Computed values

When a pair made of hydrogen at an interstitial site and a strontium dopant on a hafnium site in ordered Hf0.5Zr0.5O2 (space group Pc, monoclinic) (polar orthorhombic phase, Hf and Zr in alternate (001) planes, charge 0, spin 1/2, about C1 symmetry, nucleus: Hf with 7 O at 2.03 to 2.25 Å, 2.09 Å from the atom with the most spin) is calculated with PBEsol on HSE06 geometries (remark: this charge is never the stable one; the isotropic part lacks core polarization), the Hf-177 isotropic HFCC is -18.3 MHz and the ¹⁷⁷Hf dipolar HFC A_dip (A∥ = A_iso + 2A_dip) is -0.76 MHz.
When a pair made of an yttrium dopant on a hafnium site and a silicon dopant on a hafnium site in ferroelectric orthorhombic HfO2 (charge 0, spin 1/2, about C1 symmetry, nucleus: Hf with 7 O at 2.08 to 2.34 Å, 3.38 Å from the atom with the most spin) is calculated with HSE06 (remark: a lower, rearranged state exists; the electron may be partly the host's own; the isotropic part lacks core polarization), the Hf-177 isotropic HFCC is -11.1 MHz and the ¹⁷⁷Hf dipolar HFC A_dip (A∥ = A_iso + 2A_dip) is 0.36 MHz.